- hexagonal BiGaO3 [P63/mmc, #194]: WC m_h* (harmonic average over directions) 1.296 m_0
- PbSc2TiO6 [R32]: DFT (r2SCAN) m_h* (harmonic average over directions) 4.896 m_0
- ScAlO3 [C2/m]: DFT (PBEsol) (remark: doubtful) m_h* (harmonic average over directions) 2.197 m_0
- PbSnO2 [P4/nmm]: rev-vdW-DF2 m_h* (harmonic average over directions) 1.784 m_0, G_Hill 18.16 GPa, E_Hill 45.94 GPa, C11 78.41 GPa, C12 72.26 GPa
- rhombohedral Mg2SnGeO6 [R3, #146]: RPBE m_h* (harmonic average over directions) 1.971 m_0
- cubic perovskite BaTiO3, uniaxially strained by +1% along [110], zero transverse strain: DFT (PBEsol) (remark: doubtful) m_h* (harmonic average over directions) 1.136 m_0
- monoclinic LaScSi2O7 [C2, #5], under biaxial strain of +2.4% in the (010) plane, other dimensions fixed: DFT (PBEsol) m_h* (harmonic average over directions) 2.411 m_0
- CaF2 [Fm-3m]: revPBE m_h* (harmonic average over directions) 2.157 m_0
- tetragonal MgZrO3 [I4/mcm, #140]: DFT (PBE) (remark: doubtful) m_h* (harmonic average over directions) 0.863 m_0
- rhombohedral LiHNb2O6 [R3, #146], 6 GPa: WC m_h* (harmonic average over directions) 1.601 m_0
- monoclinic Y2Sc2AlN5 [Cm, #8]: DFT (PBEsol) m_h* (harmonic average over directions) 0.549 m_0
- monoclinic Na2AgBi3S6 [C2/m, #12]: DFT (LDA) m_h* (harmonic average over directions) 0.453 m_0